{"formula": "barium lead fluoride BaPbF6", "sg": "#166", "xc": "PBE0", "calculated minimum direct band gap [eV]": 6.30, "crystal density [g/cm^3]": 5.89, "decomposition energy (negative if stable) [meV atom⁻¹]": -37}
{"formula": "Cs2PbSeBr6", "sg": "#87", "xc": "HSE", "calculated minimum direct band gap [eV]": 1.76}
{"formula": "AcCl2F", "sg": "#194", "xc": "HSE", "calculated minimum direct band gap [eV]": 6.23}
{"formula": "Bi2Sn5Te6Se2", "sg": "#164", "xc": "HSE", "calculated minimum direct band gap [eV]": 0.43}